First-principles data

At the r2SCAN meta-GGA level, Be13C5N2 (I-4m2) shows a net spin moment of 0.00 Bohr magnetons per atom. At the r2SCAN meta-GGA level, Y2Co2NiSi (Cmcm) shows a net spin moment of 0.00 Bohr magnetons per atom. At the r2SCAN0 level, NiAs-type BaO (P63/mmc) shows a net spin moment of 0.00 Bohr magnetons per atom. At the r2SCAN meta-GGA level, Cu6KO8 (Pmmm) (remark: the magnetic order is undecided) shows a net spin moment of 0.00 Bohr magnetons per atom. According to r2SCAN meta-GGA, O7SrW2 (P-1) has a net spin moment of 0.00 Bohr magnetons per atom. According to r2SCAN+rVV10, BaBi6Sr (Fm-3m) has a net spin moment of 0.00 Bohr magnetons per atom. According to r2SCAN meta-GGA, Ba4OZn2 (P4/nmm) has a net spin moment of 0.00 Bohr magnetons per atom. At the r2SCAN+rVV10 level, HgTe3Zn2 (Cc) shows a net spin moment of 0.00 Bohr magnetons per atom. According to r2SCAN meta-GGA, Ga2Ni (Immm) has a net spin moment of 0.00 Bohr magnetons per atom. According to r2SCAN meta-GGA, B4Co4Nd (P4_2/n) (remark: 4f moments left out; the magnetic order is undecided) has a net spin moment of 0.00 Bohr magnetons per atom. According to r2SCAN meta-GGA, GaRhTi6 (P-6m2) has a net spin moment of 0.12 Bohr magnetons per atom. According to r2SCAN+rVV10, Ti2Sn3TaSe3S3 (P63) has a net spin moment of 0.00 Bohr magnetons per atom. According to r2SCAN+rVV10, zinc tin diphosphide (ZnSnP2) (P-4m2) has a net spin moment of 0.00 Bohr magnetons per atom. According to r2SCAN meta-GGA, CrIr2 (Immm) has a net spin moment of 0.00 Bohr magnetons per atom. According to r2SCAN+rVV10, F8TaTl (C2/m) has a net spin moment of 0.00 Bohr magnetons per atom. According to r2SCAN meta-GGA, AuNTaTi (P6_3mc) has a net spin moment of 0.00 Bohr magnetons per atom. At the r2SCAN+rVV10 level, GaInO5Ti (P2_1/c) shows a net spin moment of 0.00 Bohr magnetons per atom. According to r2SCAN+rVV10, NaMgSb (F-43m) has a net spin moment of 0.00 Bohr magnetons per atom. According to r2SCAN+U, Ba2In2O5 (Pnma) has a net spin moment of 0.00 Bohr magnetons per atom. According to revTPSS, Co2Cr (P6_3/mmc) has a net spin moment of 0.00 Bohr magnetons per atom. At the r2SCAN+rVV10 level, Tl3In2AlSe6 (I4/mcm) shows a net spin moment of 0.00 Bohr magnetons per atom. At the r2SCAN meta-GGA level, Sn2Nb5O12 (P-1) shows a net spin moment of 0.00 Bohr magnetons per atom. According to r2SCAN meta-GGA, Mg2Ir2B (P4/mbm) has a net spin moment of 0.00 Bohr magnetons per atom. At the r2SCAN+rVV10 level, CdPb4Se5 (R-3m) shows a net spin moment of 0.00 Bohr magnetons per atom. At the r2SCAN meta-GGA level, V5O12 (Pmmn) (remark: the magnetic order is undecided) shows a net spin moment of 0.06 Bohr magnetons per atom. According to DFT (PBEsol), Ni2TaTe3 (P2_1/m) has a net spin moment of 0.00 Bohr magnetons per atom. At the r2SCAN+rVV10 level, AgCsTe (R-3) shows a net spin moment of 0.00 Bohr magnetons per atom. At the r2SCAN+rVV10 level, CdHgSTe (R3m) shows a net spin moment of 0.00 Bohr magnetons per atom. At the r2SCAN meta-GGA level, Al2TeTi4 (P4/nmm) shows a net spin moment of 0.00 Bohr magnetons per atom. According to HSE06+D3, CaIn2P2 (R-3m) has a net spin moment of 0.00 Bohr magnetons per atom. According to HSEsol, AlBaHfLaO6 (F-43m) has a net spin moment of 0.00 Bohr magnetons per atom. At the r2SCAN meta-GGA level, LiMn2Si2Te6 (P-31c) shows a net spin moment of 0.82 Bohr magnetons per atom.